Task: estimate the DFT-PBEsol result for NiCoMn2Sb2 (R3m) (at 6 GPa).
Answer: relative volume change -3.940 %

Task: estimate the DFT-PBE result for MnBaF4 (Cmc21) (on the lattice of BaCuF4).
Answer: largest local magnetic moment (spin contribution) 4.549 μ_B
When unstrained MnBaF4 (Cmc21) is measured, the ordered moment is 4.8 μB (for Mn, neutron diffraction).

Q: What does SevenNet-0 (machine-learned potential) give for Ba4ScSbTa2O12 (P4/mmm)?
A: The cell volume per atom is 15 A^3/atom.

Task: estimate the DFT-PBEsol result for ZrO2 (Pca21) (+2.4% uniaxial strain along [100], other dimensions held).
Answer: strain energy Es 6.803 meV atom⁻¹ and tension-positive uniaxial stress 7.682 GPa

Task: estimate the PET-MAD-S 1.6 (machine-learned potential) result for Ni2LaP2 (I4/mmm) (+2% uniaxial strain along [110]) (remark: doubtful: it relaxed to a cell whose proportions differ from the given one's by over 8%).
Answer: strain energy Es 2.597 meV atom⁻¹ and tension-positive uniaxial stress 2.652 GPa

Q: What does DFT-r2SCAN give for rocksalt HfB?
A: The mass per unit volume is 11.20 g/cm^3, the mean nearest-neighbour (NN) spacing is 2.412 Å, the unit cell dimension a is 4.824 Å and the mean B-site bond distance (CN = 6) is 2.412 Å.
Measurements on HfB (Fm-3m) find a density of 12.8 g/cm³ (cubic, theoretical density) and a = 4.62 Å (NaCl type (B1), phase has wide homogeneity range, X-ray diffraction).

Q: What does PET-OMat-S (machine-learned potential) give for Zn5S3Se2 (I-4m2)?
A: The second-order elastic constant C44 is 41.57 GPa, the νH is 0.291, the isotropic aggregate VP is 4.820 km s⁻¹, the S-wave velocity of the polycrystalline material is 2.615 km s⁻¹ and the Debye temperature (elastic) is 312.3 K.

Q: What does DFT-r2SCAN give for Fe2BaPAs (I4mm) (+3.6% uniaxial strain along [110])?
A: The unit cell dimension a is 3.917 Å, the c-axis lattice parameter is 12.32 Å, the mass per unit volume is 6.242 g/cm^3, the mean nearest-neighbour (NN) spacing is 2.447 Å, the smallest first-neighbour distance of barium is 3.348 Å and the maximum distance from Ba to its first-shell neighbors is 4.205 Å.